First-principles data

With r2SCAN with semicore states, we obtain for an O atom (bonded to 2 In, 1 Ga and 1 Zn at 1.85 to 2.13 Å) in InGaZnO$_{4}$ (amorphous) (defect-free, quenched sample 6) (remark: such values missed their lab check; a learned potential made the glass) a ¹⁷O NMR quadrupolar coupling parameter C_Q of 1.40 MHz.

Calculations on an O atom (bonded to 2 In and 1 Ga; 3.09 Å from the defect) at an O vacancy holding one H (charge -1; as H on metal; the missing O was bonded to 3 In and 1 Ga; nearest metals Ga at 1.6 Å, In at 2.3 Å, In at 2.6 Å, In at 3.0 Å and In at 3.6 Å) in amorphous In-Ga-O with In:Ga = 3:1 with LAK on r2SCAN geometries (remark: such values missed their lab check; a learned potential made the glass; it may ionize in a larger cell; metals trap two of the electrons, and in HSE06 such forms are almost never as stable as charge +1) yield a ¹⁷O NMR quadrupolar coupling parameter C_Q of 4.63 MHz.

Calculations on a Ga atom (neighbours O at 1.80, 1.80, 1.89 and 1.89 Å; nearest metal Ga at 3.06 Å; 4.73 Å from the defect) at an O vacancy (charge +1; the missing O was bonded to 1 In, 1 Ga and 1 Zn; nearest metals In at 2.0 Å, Ga at 2.1 Å, Zn at 2.2 Å, Ga at 3.3 Å and Ga at 3.7 Å) in non-crystalline In–Ga–Zn oxide with [In]:[Ga]:[Zn] = 1:4:1 with r²SCAN (remark: not checked against measurements; a learned potential made the glass; this method's Ga and In couplings were 30 to 70% too small in two measured radicals; the isotropic part lacks core polarization; this form is never the stable one in HSE06) yield an isotropic hyperfine parameter for ⁶⁹Ga of 59.8 MHz, a principal value of A(⁶⁹Ga) with the smallest magnitude of 57.3 MHz, an intermediate-magnitude ⁶⁹Ga A-tensor principal component of 57.7 MHz and a largest-magnitude principal component of the gallium-69 hyperfine interaction of 64.3 MHz.

Calculations on an ordered monolayer of the aminosilane C15H35NOSi (O-H* + R-SiMe2(NMe2) → O-SiMe2R* + HNMe2, R = 11-hydroxyundecyl) on (0001) plane of low quartz (α-SiO$_{2}$) with a silanol number of 9.7 OH/nm² (all geminal) (1.95 molecules per nm², 2 per cell) with rev-vdW-DF2 (remark: this kind of calculation missed its lab check) yield a monolayer thickness d between the uppermost atoms of the uncoated substrate and of the molecules, neglecting H of 8.0 angstrom.